DFT results

amorphous SiO2 with 4.1 Si-CH3 per nm², (1-ethyl-1,4-cyclohexadiene)(ethylbenzene)ruthenium adsorbed, 1.45 nm² cell, gas at 10 Pa | transition-state theory on HSE06-D3(BJ)//r2SCAN+rVV10 (remark: not checked against measurements; one patch of a glass that a learned potential made; the slab may have a lower form) | log10 of the fractional coverage of physisorbed or chemisorbed intact molecules in equilibrium with the gas at 250 °C, not counting reactions: -7.1
bare TiN(100) surface, bis(acetylacetonato)dioxomolybdenum adsorbed on a full inhibitor layer of butanethiol (bound by BuSH → C4H9S* + ½ H2; 5.6 per nm²), 1.78 nm² supercell, gas pressure 10 Pa | transition-state theory on rev-vdW-DF2//r2SCAN+rVV10 (remark: not checked against measurements; its electronic state is in doubt; the reference layer relaxed to a lower form; with estimated vibrations) | log10 of the fractional coverage of physisorbed or chemisorbed intact molecules in equilibrium with the gas at 250 °C, not counting reactions: -10.4
amorphous HfO2 with 6.7 OH per nm², methoxo(methyl)bis(methylcyclopentadienyl)hafnium adsorbed on a full inhibitor layer of ethanol (bound by EtOH + OH* → C2H5O* + H2O; 5.9 per nm²), 1.19 nm² cell, gas at 10 Pa | transition-state theory on optB88-vdW//r2SCAN+rVV10 (remark: not checked against measurements; one patch of a glass that a learned potential made; with estimated vibrations) | log10 of the fractional coverage of physisorbed or chemisorbed intact molecules in equilibrium with the gas at 250 °C, not counting reactions: -4.8
bare Cu(111), bis(acetylacetonato)dicarbonylruthenium adsorbed, 1.48 nm² cell, gas at 10 Pa | transition-state theory on optB88-vdW//r2SCAN+rVV10 (remark: not checked against measurements; the adsorbed molecule has a nearly broken bond) | log10 of the fractional coverage of physisorbed or chemisorbed intact molecules in equilibrium with the gas at 250 °C, not counting reactions: -1.4
clean W(110), H2 adsorbed on a full inhibitor layer of C6H6 (bound by C6H6 → C6H5* + ½ H2; 2.7 per nm²), 1.48 nm² supercell, gas pressure 10 Pa | transition-state theory on optB88-vdW//r2SCAN+rVV10 (remark: r2SCAN+rVV10 missed its lab check on layers' densities and losses) | log10 of the fractional coverage of physisorbed or chemisorbed intact molecules in equilibrium with the gas at 250 °C, not counting reactions: -7.8